compound & space group & theory & shear modulus (Hill average) [GPa] & Young's modulus (Hill average) [GPa] & elastic constant C11 [GPa] & elastic constant C12 [GPa] & elastic constant C13 [GPa] & elastic constant C33 [GPa] \\
\hline
BaTiRhP2 & I-4m2 & PET-MAD-S 1.6 (machine-learned potential) & 34.98 & 90.73 & 135.3 & 55.94 & 48.39 & 101.9 \\
WRh$_3$Al$_2$ & P4/mmm, no. 123 & PET-OMat-S (machine-learned potential) & 127.4 & 321.4 & 416.7 & 109.5 & 162.6 & 324.9 \\